{"compound": "bare Si(100), with buckled dimers (p(2×2))", "system": "recoil ejection of Si from the surface, kick along the outward normal to the Si atom, which has 4 Si-Si bonds to the surface and lies 1.46 Å below the highest atom, 1.18 nm² cell at 0 K", "method": "r²SCAN", "remark": "on a coarse k-mesh that may miss the band edges", "theoretical energy gap of the slab prior to the recoil event [eV]": 0.47}